{"formula": "α-cristobalite SiO2(101) with 4.9 single silanols per nm²", "case": "reaction O-Al(OiPr)2* + H2O → O-Al(OH)(OiPr)* + iPrOH (co-reactant's ligand exchange; following O-H* + Al(OiPr)3 → O-Al(OiPr)2* + iPrOH; the grafted Al is bonded to one O and one OH of the surface), 1.63 nm² cell", "xc": "r2SCAN+rVV10", "saddle-point distance R(Al···O) of the bond formed in the reaction [angstrom]": 1.81, "H-O distance at the transition state (a bond that the reaction forms, shorter of two) [Å]": 1.14, "H-O distance at the transition state (a bond that the reaction forms, longer of two) [Å]": 1.28, "transition-state O-H bond length, shorter of the two bonds broken [angstrom]": 1.14, "transition-state O-H bond length, longer of the two bonds broken [angstrom]": 1.31, "TS bond length of the scissile Al-O bond [angstrom]": 1.84}
{"formula": "monoclinic ZrO2", "sg": "P21/c, #14", "case": "Ir incorporated on the Zr sublattice, overall spin moment 0 μB when the defect charge is -1, 1 μB when it is -2", "xc": "DD-r2SCAN", "remark": "a lower electronic state was found; one charge is never the lowest (negative U); one vibration describes it poorly; from an extrapolated curve; such values missed their lab check", "dimensionless Huang–Rhys coupling constant S for the defect relaxing in charge state -2 from its charge -1 geometry": 100}
{"formula": "Hf/N-terminated HfN(100) with adsorbed cyclo-C(CH3)CH2CH2CH2CH2", "xc": "optB88-vdW//rev-vdW-DF2", "remark": "the same calculation in rev-vdW-DF2 missed its lab check", "formation energy with CH4(g) and H2(g) as reference states [eV]": 3.45}
{"formula": "Si2H6* → SiH3SiH2* + H* on Ru(0001) precovered with 11.8 F/nm²", "case": "A = 1.02 nm²", "xc": "harmonic transition-state theory on optB88-vdW//rev-vdW-DF2", "remark": "the same calculation in rev-vdW-DF2 missed its lab check on clean surfaces' barriers; an adsorbed state may be short-lived; the barrier may be too high, as the path starts above the reactants' lowest state; an earlier saddle may be higher", "log₁₀(k_−1/s⁻¹), reverse step, per site with θ = 1 for each reacting adsorbate, T = 300 °C": 6.2}
{"formula": "single adatom of Mn on a one-layer-thick MoTe2 sheet", "case": "prior to any reaction with the substrate", "xc": "r2SCAN+rVV10", "remark": "this method missed its lab check; an atom lies within the surface", "E_bind vs. free atom (> 0 if bound) [eV]": 2.42}
{"formula": "bilayer ZnBr2 with CdI2-type layers stacked antiparallel in AbC AcB order", "case": "bottom-up stacking notation, uppercase anions", "xc": "DFT-LDA", "remark": "not checked against measurements", "VBM relative to the vacuum level above [eV]": -6.986, "energy of the conduction band bottom with the top-side vacuum level set to zero [eV]": -3.750}
{"formula": "amorphous indium gallium oxide with an atomic In:Ga ratio of 1:1", "case": "In atom (neighbours O at 2.09, 2.11, 2.11 and 2.14 Å; H at 1.99 Å; nearest metal In at 3.14 Å; 1.99 Å from the defect) at an O vacancy holding one H (charge 0; as H on metal; the missing O was bonded to 1 In and 2 Ga; nearest metals In at 2.1 Å, Ga at 2.1 Å, Ga at 2.2 Å, Ga at 3.1 Å and In at 3.4 Å)", "xc": "LAK on r2SCAN geometries", "remark": "not checked against measurements; a learned potential made the glass; the isotropic part lacks core polarization; this form is never the stable one in HSE06", "isotropic hyperfine interaction with the indium-115 nucleus [MHz]": 63.0, "A_min(¹¹⁵In) (hyperfine principal value of smallest magnitude) [MHz]": 56.0, "A_mid(¹¹⁵In) (hyperfine principal value of intermediate magnitude) [MHz]": 57.0, "largest-magnitude principal value of the ¹¹⁵In hyperfine tensor [MHz]": 76.0}
{"formula": "the gas-phase dissociative electron attachment e⁻ + Co(tBu-dad)2 → Co(tBu-dad)⁻ + tBu-dad", "case": "tBu-dad: 1,4-di-tert-butyl-1,4-diazabutadiene", "xc": "ωB97M-V//ωB97X-D3(BJ)", "remark": "not checked against measurements; spin-contaminated; a ground state's spin is unsure", "0 K thermochemical threshold energy [eV]": 2.61}